| Crystal | Space group | Case | Theory | Result |
|---|---|---|---|---|
| InGa3Al2P6 | P3m1 | - | MACE-MPA-0 (machine-learned potential) | lowest ω_opt(Γ) (< 0 if imaginary) 45.71 cm^-1 |
| Ge3Si5 | Cmm2 | - | GFN1-xTB (tight binding) | lowest ω_opt(Γ) (< 0 if imaginary) 72.85 cm^-1 |
| Al2SbAs | P3m1 | on the lattice of Ga2SbAs | PBE+D3(BJ) | lowest ω_opt(Γ) (< 0 if imaginary) 51.66 cm^-1 |
| AgCoSi2 | No. 31 | - | MACE-MPA-0 (machine-learned potential) | lowest ω_opt(Γ) (< 0 if imaginary) 80.67 cm^-1 |
| Gd2O3 | No. 164 | lattice fixed to that of Y2O3 | GGA-PBEsol | lowest ω_opt(Γ) (< 0 if imaginary) 109.5 cm^-1 |
| Ti2NiFeO6 | No. 146 | - | PET-OMat-S (machine-learned potential) | lowest ω_opt(Γ) (< 0 if imaginary) 155.7 cm^-1 |
| NbHf2AlO8 | No. 82 | - | GGA-PBEsol | lowest ω_opt(Γ) (< 0 if imaginary) 94.93 cm^-1 |
| wurtzite HgSe | P63mc | - | GGA-PBE | lowest ω_opt(Γ) (< 0 if imaginary) 22.35 cm^-1 |
| PtTi2ZrSi4 | No. 6 | - | PET-OMat-S (machine-learned potential) | lowest ω_opt(Γ) (< 0 if imaginary) 58.38 cm^-1 |
| MgZnO2 | R-3m | - | GGA-PBE | lowest ω_opt(Γ) (< 0 if imaginary) 187.1 cm^-1 |
| Al4Se3S | P3m1 | - | PET-OMAD-S+D3(BJ) (machine-learned potential) | lowest ω_opt(Γ) (< 0 if imaginary) -30.70 cm^-1 |
| Ga2TeSe | No. 187 | external pressure of 2 GPa | rVV10 | lowest ω_opt(Γ) (< 0 if imaginary) 27.15 cm^-1 |
| PtSnS4 | No. 156 | - | r2SCAN+D3(BJ) | lowest ω_opt(Γ) (< 0 if imaginary) 26.21 cm^-1; average electronic part of the relative permittivity 9.077; direction-averaged n(0) 3.013 |
| AlGaAsSb | No. 156 | (0001) biaxial strain, ε = -0.8% | LDA | lowest ω_opt(Γ) (< 0 if imaginary) 50.60 cm^-1 |
| orthorhombic GeS | - | (100) biaxial strain, ε = +2.4% | rev-vdW-DF2 | lowest ω_opt(Γ) (< 0 if imaginary) 46.93 cm^-1 |
| SnSe2 | - | sheet | GGA-PBE | lowest ω_opt(Γ) (< 0 if imaginary) 105.3 cm^-1 |